Calculated properties

Within HSE06+BSE, HZnOF in Pnma (strained +4.5% in shear between [100] and [010]) is found to have a refractive index at 589 nm including excitonic effects of 1.723.
Zn₂BeS₃ in P3m1 (at 1 GPa) was studied in G0W0+BSE, where its refractive index at 589 nm including excitonic effects equals 2.390.
As measured, unstrained KTaO3 (cubic, Pm-3m) has a refractive index of 2.24 (single crystal, at 623 nm). Within HSE06+BSE, KTaO3 in Pm-3m (+2.4% shear strain between [001] and [110]) is found to have a refractive index at 589 nm including excitonic effects of 2.349.
Measurements on AlAs (F-43m) find a refractive index of 3.18 (near the band-gap wavelength). Within HSE06+BSE, zinc-blende aluminum arsenide in F4̄3m is found to have a refractive index at 589 nm including excitonic effects of 3.431.
Within HSE06+BSE, AlIn₂ScN₄ in R3̄m ((0001) plane strained biaxially by +1.2%) is found to have a refractive index at 589 nm including excitonic effects of 2.864.
Within G0W0+BSE, La2Hf2O7 in C2/m is found to have a refractive index at 589 nm including excitonic effects of 1.948.
magnesium orthostannate in P3̄m1 was studied in HSE06+BSE, where its refractive index at 589 nm including excitonic effects equals 2.020.
Within HSE06+BSE, GaY₃O₆ in R3 is found to have a refractive index at 589 nm including excitonic effects of 2.095.
Lu2Ge2O7 in C2/m was studied in HSE06+BSE, where its refractive index at 589 nm including excitonic effects equals 1.913.
Within HSE06+BSE, actinium oxide in P3̄m1 (at 4 GPa) is found to have a refractive index at 589 nm including excitonic effects of 2.206.
In the lab, unstrained BaO (Fm-3m) shows a refractive index of 1.98 (at 589.3 nm, 293 K). rock-salt barium oxide in Fm3̄m (uniaxial strain ∥ [001]: +0.8%) was studied in HSE06+BSE, where its refractive index at 589 nm including excitonic effects equals 2.155.
Measurements on unstrained SrO (rock-salt, Fm-3m) find a refractive index of 1.87 (at 589 nm). Within G0W0+BSE, strontium oxide in P4₂/mnm (with the lattice vectors of BaO) is found to have a refractive index at 589 nm including excitonic effects of 1.874.